Simulation summary

| crystal | symmetry | system | method | remark | result |
|---|---|---|---|---|---|
| an extra Mo atom in amorphous La2O3 | - | charge +1, mean over cells' lowest sites | r²SCAN | this method missed its lab check; a learned potential made the glass; charge or spin leaves the guest in some cells | nearest-neighbor distance of Mo 2.09 Å |
| interstitially incorporated Mo in amorphous HfSiO₄ | - | q = +1, average of the lowest-energy sites of the cells | r²SCAN | this method missed its lab check; a learned potential made the glass | nearest-neighbor distance of Mo 2.09 Å |
| Zr | P63/mmc | Mo on Zr's site at the I2 stacking fault on (0001) | r²SCAN | - | dNN(Mo), site closest to fault plane 3.064 Å; dNN(Mo) far from the fault 2.958 Å; ΔV_rel at a site remote from the fault plane -9.4 Å3 |
| Ru | P6₃/mmc, no. 194 | molybdenum on the ruthenium site at the prism-plane a-type edge dislocation, b = 1/3⟨11-20⟩, ξ ∥ [0001], gliding on (11̄00), periodic images of the defect 8.5 Å apart along the line | GGA-PBEsol | - | nearest-neighbor distance of Mo in the bulk 2.64 Å; q_Löwdin(Mo), bulk 0.18 e |